crystal & space group & functional & remark & bulk/shear modulus ratio & speed of sound (longitudinal) [km s⁻¹] & S-wave velocity V$_{S}$ [km s⁻¹] & mean sound speed [km s⁻¹] & Θ$_{D}$ [K] & minimum lattice thermal conductivity [W/mK] \\
\hline
Rb$_{2}$LiLa(BO$_{3}$)$_{2}$ & P2$_{1}$/c & r2SCAN & - & 2.26 & 4.77 & 2.52 & 2.81 & 339 & 0.90 \\
Ca3SbBO3 & P63/mmc & r2SCAN & - & 1.46 & 6.10 & 3.65 & 4.04 & 457 & 1.1 \\
Ag3(AsO4)2 & P21/c & r2SCAN & - & 2.99 & 4.35 & 2.09 & 2.35 & 293 & 0.83 \\
Mn8Ga4CN3 & P-3m1 & r2SCAN & metallic, and in good metals electrons carry most of the heat & 1.32 & 5.25 & 3.22 & 3.56 & 465 & 1.3 \\
BaSr2SnO5 & Immm & r2SCAN & - & 2.01 & 5.57 & 3.05 & 3.40 & 400 & 1.0 \\
SrAg$_{2}$O$_{2}$ & I4$_{1}$/amd & r2SCAN & - & 3.54 & 3.94 & 1.79 & 2.01 & 235 & 0.64 \\
Sn$_{3}$TeSe$_{2}$ & P$\bar{3}$m1 & r²SCAN+rVV10 & metallic, and in good metals electrons carry most of the heat & 1.63 & 3.91 & 2.27 & 2.52 & 246 & 0.51 \\
C$_{7}$H$_{5}$NO$_{5}$Sr & P$\bar{1}$ & r²SCAN+rVV10 & - & 2.49 & 4.99 & 2.55 & 2.86 & 397 & 1.2 \\